We ran optPBE-vdW on Mg2ZrS3O in Cm (remark: doubtful: the cell and its end members may not have kept one structure) and found that its energy of mixing from Mg2ZrO4 and Mg2ZrS4 in the C2/m structure is 64.47 meV/atom.